Computed values

| compound | space group | system | functional | remark | result |
|---|---|---|---|---|---|
| AgInSn | Imm2 | - | SCAN | - | DOS near E<sub>F</sub> (about ±0.2 eV) 0.363 states/eV per atom; average v<sub>F</sub> 11.70 10⁵ m/s |
| Fe<sub>3</sub>CoMn<sub>3</sub> | Cm | +1% biaxial strain in the (100) plane, other dimensions held | GGA-PBE | doubtful | DOS near E<sub>F</sub> (about ±0.2 eV) 1.572 states/eV per atom |
| VMoN<sub>2</sub> | P-3m1 | - | GGA-PBE | - | DOS near E<sub>F</sub> (about ±0.2 eV) 0.473 states/eV per atom; average v<sub>F</sub> 4.872 10⁵ m/s |
| MoReTe<sub>4</sub> | Cm | - | PBE+D3(BJ) | - | DOS near E<sub>F</sub> (about ±0.2 eV) 0.444 states/eV per atom |